Simulation summary

r2SCAN+SOC predicts that free carriers (electrons) in AgZn$_{2}$AlTe$_{4}$ (silver zinc aluminum telluride) in No. 121 has a highest power factor over relaxation time (with a coefficient of at least 100 microvolt per K, 300 K) of 1.4 ×10¹⁰ W/(m K² s), a highest power factor over relaxation time (with a coefficient of at least 100 microvolt per K, 600 K) of 12 ×10¹⁰ W/(m K² s) and a highest power factor over relaxation time (with a coefficient of at least 100 microvolt per K, 900 K) of 31 ×10¹⁰ W/(m K² s).
r2SCAN meta-GGA gives Sb2 Sc3 Te1 in No. 71 a superconducting temperature at other mu star (0.10) of 0.00 K and a superconducting temperature at other mu star (0.16) of 0.00 K.
r2SCAN+SOC predicts that free carriers (electrons) in Cd1 Cu2 S2 Sn1 Te2 in No. 42 (remark: The undoped crystal's own electrons and holes change the coefficient by 10 μV/K or more up to 10¹⁸ per cm³ at 300 K, up to 10¹⁹ at 600 K and up to 10²⁰ at 900 K, and the second set's often at heavier doping and lower temperature too. Those values hang on the gap, and on giving electrons and holes the same relaxation time. r2SCAN usually makes a gap too narrow. HSE06 gives these bands a gap of 0.53 eV) has a Seebeck coefficient at 600 K (doping 1e+18 per cm³) of -69 μV/K, a Seebeck coefficient at 600 K (doping 1e+19 per cm³) of -118 μV/K and a Seebeck coefficient at 600 K (doping 1e+20 per cm³) of -98 μV/K.
HSE06+SOC gives electrons in Ba3Sc4O9 in R-3m a Seebeck coefficient at 600 K (doping 1e+18 per cm³) of -753 μV/K, a Seebeck coefficient at 600 K (doping 1e+19 per cm³) of -555 μV/K, a Seebeck coefficient at 600 K (doping 1e+20 per cm³) of -356 μV/K and a Seebeck coefficient at 600 K (doping 1e+21 per cm³) of -160 μV/K.
r2SCAN+SOC gives free carriers (electrons) in ordered In$_{0.5}$Ga$_{0.5}$N in No. 122 (remark: The undoped crystal's own electrons and holes change the coefficient by 10 μV/K or more up to 10¹⁸ per cm³ at 900 K, and the second set's often at heavier doping and lower temperature too. Those values hang on the gap, and on giving electrons and holes the same relaxation time. r2SCAN usually makes a gap too narrow. HSE06 gives these bands a gap of 1.50 eV) a Seebeck coefficient at 900 K (doping 1e+18 per cm³) of -326 μV/K and a Seebeck coefficient at 900 K (doping 1e+19 per cm³) of -167 μV/K.
r2SCAN meta-GGA gives YMgCuP$_{2}$ (yttrium magnesium copper phosphide) in No. 156 (at 300 K) a median free path (heat carriers) of 12 nm, a median speed (heat carriers) of 2.8 km/s and a median lifetime (heat carriers) of 4.9 ps.
r2SCAN meta-GGA predicts that Al1 I1 O6 Sr1 in No. 163 has a mean on site force constant (Sr) of 106 N/m, a mean on site force constant (Al) of 320 N/m, a mean on site force constant (I) of 947 N/m and a mean on site force constant (O) of 257 N/m.
r2SCAN meta-GGA gives orthorhombic calcium metatantalate a compliances at 0 K (S11) of 4.59 1/TPa, a compliances at 0 K (S22) of 2.84 1/TPa, a compliances at 0 K (S33) of 5.97 1/TPa, a compliances at 0 K (S12) of -0.19 1/TPa, a compliances at 0 K (S13) of -2.18 1/TPa and a compliances at 0 K (S23) of -0.64 1/TPa.